Calculated properties

optB88-vdW gives the (1 0 0) facet of HfAuN [I4/mmm, no. 139] (t_film = 5.8 Å) (remark: doubtful: it includes the strain energy of another functional's geometry) a surface energy of 1.7 J/m2.

HISS predicts that the (100) surface of V8N [P42/mnm] (8.6 Å film) (remark: doubtful: it includes the strain energy of another functional's geometry) has a surface energy of 3.1 J/m2.

PET-MAD-S 1.6 (machine-learned potential) gives the (0 0 1) facet of ScNbB₃ [Cmcm, no. 63] (t_film = 9.3 Å) a surface energy of 3.4 J/m2.

HSE predicts that the (0 1 0) facet of Sc₃Ru₂Co [Cmmm, no. 65] (t_film = 6.6 Å) (remark: doubtful: it includes the strain energy of another functional's geometry) has a surface energy of 2.3 J/m2.

HSE predicts that the (0 1 0) facet of LiSnBr₃ [P2₁/m, no. 11] (t_film = 4.3 Å) has a surface energy of 0.1 J/m2.

WC predicts that the (110) surface of TaIrZn2 [F-43m] (6.5 Å film) (remark: doubtful: it includes the strain energy of another functional's geometry) has a surface energy of 2.1 J/m2.

GGA-PBEsol predicts that the (1 0 1) facet of Fe₈Si [I4/mmm, no. 139] (t_film = 6.2 Å) has a surface energy of 3.2 J/m2.

MEAM (force field) gives the (1 0 1) facet of VNi [P4/nmm, no. 129] (t_film = 10.3 Å) a surface energy of 2.4 J/m2.

HISS predicts that the (1 0 0) facet of TiCo₂NiSi₂ [Pmn2₁, no. 31] (t_film = 7.2 Å) (remark: doubtful: it includes the strain energy of another functional's geometry) has a surface energy of 2.5 J/m2.

PBEsol+SOC predicts that the (110) surface of L10 CoNi [P4/mmm] (5.1 Å film) has a surface energy of 2.8 J/m2.

GGA-PBEsol predicts that the (1 0 0) facet of SrRuPF [P4/nmm, no. 129] (t_film = 10.0 Å) has a surface energy of 1.3 J/m2.

r²SCAN gives the (112̄0) facet of W₂TiSiC₄ [P3m1, no. 156] (t_film = 8.0 Å) a surface energy of 2.0 J/m2.

PET-MAD-S 1.6 (machine-learned potential) gives the (1 1 0) facet of Ti₅Rh₄Pt [P4/mmm, no. 123] (t_film = 8.2 Å) a surface energy of 2.0 J/m2.

MEAM (force field) predicts that the (0 0 1) facet of MnFe₄ [I4/mmm, no. 139] (t_film = 14.0 Å) has a surface energy of 2.5 J/m2.

GGA-PBEsol gives the (0 1 0) facet of Ir₂Ni [Immm, no. 71] (t_film = 12.9 Å) a surface energy of 3.1 J/m2.

r²SCAN predicts that the (0 1 0) facet of barium orthosilicate (Ba₂SiO₄) [P2₁/m, no. 11] (t_film = 14.2 Å) has a surface energy of 0.6 J/m2.